DFT results

HSE06 hybrid DFT predicts that V_In with 3 added H near the a-HfO2/a-In2O3 interface (in the amorphous In2O3, 3.0 Å away from interface 1) (remark: one site in one model; includes a wider rearrangement of the stack; an unsure charge correction; not checked against measurements) has a binding energy (positive if bound) relative to 3 free H atoms (Fermi level at the VBM of amorphous In2O3) of 17.71 eV and a binding energy (positive if bound) relative to 3 free H atoms (Fermi level at mid-gap of amorphous In2O3) of 14.45 eV.